DFT results

Crystal & Space group & System & Method & Result \\
\hline
lithium rhodium oxide (Li$_{4}$RhO$_{4}$) & P$\bar{1}$, triclinic & - & HSE & magnitude of the largest Rh magnetic moment within atomic spheres 0.59 μB \\
potassium titanium molybdenum oxide (K$_{2}$TiMo$_{3}$O$_{12}$) & R$\bar{3}$m, rhombohedral & - & r²SCAN & theoretical VBM–CBM gap 2.27 eV \\
titanium nickel oxide (Ti$_{3}$NiO) & Cmcm, orthorhombic & - & r²SCAN & hyperbolic spectral bandwidth Δ(ħω) 0.00 eV; mean imaginary dielectric constant ε₂ due to interband transitions at wavelengths of 800 to 2500 nm 36 \\
Mg-Pd-Cu compound Mg$_{12}$PdCu$_{6}$ & Im$\bar{3}$, cubic & - & r²SCAN & orbital-resolved DOS at E$_{F}$ for Pd 4d (eV⁻¹ per Pd atom) 0.075; orbital-resolved DOS at E$_{F}$ for Cu 3d (eV⁻¹ per Cu atom) 0.045 \\
Ti-Fe compound TiFe$_{5}$ & Cmmm, orthorhombic & - & r²SCAN & interband contribution to ε$_{2}$ at 3 eV 18; interband contribution to ε$_{2}$ at 5 eV 6.9 \\
Hf-Cr-Rh compound Hf$_{2}$CrRh & P4/mmm, tetragonal & - & r²SCAN & magnetic moment at the Hf site -0.17 μB; magnetic moment at the Cr site 1.69 μB; magnetic moment at the Rh site -0.13 μB \\
Ti-Rh-Ga compound TiRh$_{4}$Ga$_{3}$ & P4/mmm, tetragonal & - & r²SCAN & average Bader volume per Ti atom 9.0 Å^3; average Bader volume per Rh atom 16.9 Å^3; average Bader volume per Ga atom 11.3 Å^3 \\
C14 Laves phase YRe$_{2}$ & - & - & r²SCAN & plasma frequency 3.95 eV; rms Fermi velocity ⟨v_F²⟩^(1/2) 3.99 ×10⁵ m/s; ρ$_{0λ}$ product 13.8 ×10⁻¹⁶ Ω m²; minimum plasma frequency 3.82 eV; plasma frequency along the direction where it is highest 4.19 eV; resistivity–mean free path product along the best axis 11.8 ×10⁻¹⁶ Ω m² \\
KNa$_{2}$BO$_{3}$ & Pmmn, orthorhombic & - & r²SCAN & m*$_{h}$,a 1.9 m_0; effective hole mass along the crystallographic c axis 2.1 m_0; hole effective mass along the b axis 11 m_0 \\
Sc3CBi & Cmmm & - & r²SCAN & plasma frequency 2.52 eV; rms Fermi velocity ⟨v_F²⟩^(1/2) 3.04 ×10⁵ m/s; ρ$_{0λ}$ product 25.1 ×10⁻¹⁶ Ω m²; minimum plasma frequency 1.98 eV; plasma frequency along the direction where it is highest 2.94 eV; resistivity–mean free path product along the best axis 19.6 ×10⁻¹⁶ Ω m² \\
YBeF5 & C2/c & - & r2SCAN shifted to the HSE06 gap & E$_{onset}$ (direct absorption, α = 1/μm) 10.24 eV; theoretical absorption threshold measured from the band-gap energy 0.40 eV; E$_{onset}$ (direct absorption, α = 10/μm) 10.62 eV; α$_{dir}$(589 nm) 0.00 per μm; maximum theoretical PV efficiency for a 0.5-micrometer-thick absorber (direct absorption only) 0.0 % \\
Ba-Sr-Ca compound Ba$_{12}$Sr$_{3}$Ca & P4/mmm, tetragonal & - & r²SCAN & mean atomic volume 63.9 A^3/atom \\
ZrTiSnC & P63mc & 119Sn Mössbauer spectrum & r²SCAN & tin isomer shift referenced to SnO$_{2}$ or CaSnO$_{3}$ 2.07 mm/s; quadrupolar splitting for Sn 2.52 mm/s; main component V$_{zz}$ of the EFG tensor at Sn -30.4 ×10²¹ V/m²; (V$_{xx}$ − V$_{yy}$)/V$_{zz}$ at the Sn site 0.00 \\
Y-Pd-Ga compound Y$_{2}$PdGa$_{12}$ & P4/nbm, tetragonal & - & r²SCAN & per-atom electron population of the occupied Y(4d) states 2.1; centre of gravity of the occupied Y 4d states with respect to the Fermi energy -2.75 eV; per-atom electron population of the occupied Pd(4d) states 9.2; centre of gravity of the occupied Pd 4d states with respect to the Fermi energy -4.42 eV; per-atom electron population of the occupied Ga(4s) states 1.0; centre of gravity of the occupied Ga 4s states with respect to the Fermi energy -6.79 eV \\
NaYbP$_{2}$S$_{6}$ & P$\bar{1}$, triclinic & - & r²SCAN & stiffness coefficient c$_{24}$ -4.5 GPa; stiffness coefficient c$_{25}$ 0.6 GPa; stiffness coefficient c$_{26}$ -1.8 GPa; stiffness coefficient c$_{34}$ -7.3 GPa; stiffness coefficient c$_{35}$ -0.9 GPa; stiffness coefficient c$_{36}$ 0.0 GPa \\
Ti-Ru-Zn compound Ti$_{3}$Ru$_{4}$Zn & P4/mmm, tetragonal & - & r²SCAN & mean imaginary dielectric constant ε₂ due to interband transitions at wavelengths of 800 to 2500 nm 15 \\